compound  space group  system  method  result
cuprorivaite (CaCuO10Si4)  -  -  r2SCAN  rms displacement along one axis at 298 K (Ca) 0.089 Å; rms displacement along one axis at 298 K (Cu) 0.078 Å; rms displacement along one axis at 298 K (Si) 0.075 Å; rms displacement along one axis at 298 K (O) 0.114 Å
rhombohedral AgO3Ta  R3c, rhombohedral  electron transport  HSE06 + spin-orbit coupling  highest power factor over relaxation time (300 K) 31 ×10¹⁰ W/(m K² s); highest power factor over relaxation time (600 K) 71 ×10¹⁰ W/(m K² s); highest power factor over relaxation time (900 K) 110 ×10¹⁰ W/(m K² s)
Fe3Pt5  Cmmm, orthorhombic  -  PBEsol  phonon-limited resistivity at 300 K 36.0 μΩ cm
MgO3Si  Pbcn, orthorhombic  -  r2SCAN  mean phonon frequency (Mg) 323 cm-1; mean phonon frequency (Si) 596 cm-1; mean phonon frequency (O) 520 cm-1
AuNaO2  Cmcm, orthorhombic  hole-type charge carriers  HSE06 + spin-orbit coupling  Seebeck coefficient at 900 K (doping 1e+18 per cm³) 808 μV/K; Seebeck coefficient at 900 K (doping 1e+19 per cm³) 610 μV/K; Seebeck coefficient at 900 K (doping 1e+20 per cm³) 413 μV/K; Seebeck coefficient at 900 K (doping 1e+21 per cm³) 225 μV/K
MnPt3Se8  R-3m, rhombohedral  -  r²SCAN+rVV10  vibrational free energy (50 K) 30 meV/atom; vibrational free energy (100 K) 26 meV/atom; vibrational free energy (200 K) 6 meV/atom; vibrational free energy (298 K) -24 meV/atom; vibrational free energy (600 K) -161 meV/atom; vibrational free energy (1000 K) -401 meV/atom
YAlTeO6  P-31c  -  r2SCAN  rms displacement along one axis at 298 K (Y) 0.067 Å; rms displacement along one axis at 298 K (Al) 0.063 Å; rms displacement along one axis at 298 K (Te) 0.053 Å; rms displacement along one axis at 298 K (O) 0.073 Å
F6Li2Pd  P42/mnm, tetragonal  evaluated at temperature T = 300 K  r2SCAN  cubic forces at classical thermal displacements percent of harmonic 17; four phonon percent of heat carrying phonons scattering 15; tunnelling percent of conductivity 12